Simulation summary

crystal  symmetry  system  theory  remark  result
rhombohedral CsK<sub>2</sub>InCl<sub>6</sub>  R3, rhombohedral  neutral In interstitial (In<sub>i</sub>), 40-atom supercell  TASK  -  total spin magnetic moment of the cell 1 Bohr magnetons; maximum local spin moment 0.472 Bohr magnetons
V2SnPtS7Te  Cm  -  r2SCAN meta-GGA  -  calculated density 4.959 g/cm³; average nearest-neighbor distance ⟨d<sub>NN</sub>⟩ 2.401 angstrom; a 11.74 angstrom; lattice constant b 6.995 angstrom; lattice parameter c 7.282 angstrom; angle between the a and c axes of the conventional cell 120.7 deg
AgBrCl  -  neutral Cl vacancy in a sheet, 36-atom cell  DFT (PBEsol)  doubtful  E<sub>vac</sub> − E<sub>F</sub> 6.35 eV
orthorhombic Sr<sub>2</sub>HgP<sub>2</sub>  Cmc2<sub>1</sub>, orthorhombic  neutral Sr vacancy (V<sub>Sr</sub>) (5-fold site), 30-atom simulation cell, with respect to the elemental phases  BEEF-vdW  doubtful: it includes the strain energy of another functional's geometry  ΔE<sub>f</sub> 4.30 eV
tetragonal Ca<sub>4</sub>La<sub>2</sub>As<sub>3</sub>O<sub>2</sub>  I4/mmm, tetragonal  -  SevenNet-0 (machine-learned potential)  without LO-TO splitting  highest-frequency Γ mode without LO–TO splitting 348 cm^-1
monoclinic In<sub>2</sub>GaAl<sub>3</sub>N<sub>6</sub>  Pm, monoclinic  neutral In vacancy (V<sub>In</sub>) (site 2 of 2), 24-atom supercell  DFT (PBEsol)  -  computed widest DOS gap near the Fermi level E<sub>F</sub> 0.685 eV; computed occupied-unoccupied gap 0.000 eV
tetragonal PdAuAl<sub>4</sub>(101) surface  P4/mmm, tetragonal  thickness t = 13.7 Å  TM  doubtful: it includes the strain energy of another functional's geometry  surface energy σ 1.38 J m⁻²
Ti2CoIrAs2  P-4m2  -  DFT-LDA  -  alloy formation enthalpy from the F-43m parent compounds TiIrAs and TiCoAs 24.51 meV atom⁻¹
Ti<sub>2</sub>GaN MAX phase  -  Bi dopant on a Ga site (Bi<sub>Ga</sub>), 1 in every 8 substituted  r2SCAN meta-GGA  -  density of states within about 0.4 eV of the Fermi energy 0.452 states/eV per atom
Zr2NiCu  P21/m  (001) surface, 17.8 Å film  DFT-LDA  doubtful: it includes the strain energy of another functional's geometry  surface energy σ 2.28 J m⁻²
Ag4BiSb3O4S4  I4mm  -  rev-vdW-DF2  doubtful: the cell and its end members may not have kept one structure  alloy formation enthalpy from the P4/nmm parent compounds AgBiOS and AgSbOS -5.596 meV atom⁻¹
tetragonal YZrZn<sub>2</sub>(110) surface  P4/mmm, tetragonal  thickness t = 9.6 Å  r2SCAN+SOC  -  surface energy σ 1.32 J m⁻²
orthorhombic ordered K<sub>0.5</sub>Na<sub>0.5</sub>C(010) surface  Pnma, orthorhombic  thickness t = 8.2 Å  DFT (PBEsol)  -  surface energy σ 0.46 J m⁻²
tetragonal HfTa<sub>2</sub>Mn<sub>3</sub>(110) surface  P4/mmm, tetragonal  thickness t = 4.3 Å  r2SCAN meta-GGA  -  computed E<sub>gap</sub> 0.00 eV
Sc6Mn3AlGa2C3  C2/m  -  PET-OMat-S (machine-learned potential)  -  K<sub>0</sub> 128 GPa
rhombohedral MgCu<sub>2</sub>Se<sub>2</sub>(11-20) surface  R-3m, rhombohedral  thickness t = 3.9 Å  r2SCAN meta-GGA  -  computed lowest direct band-gap energy E<sub>dir</sub> 1.799 eV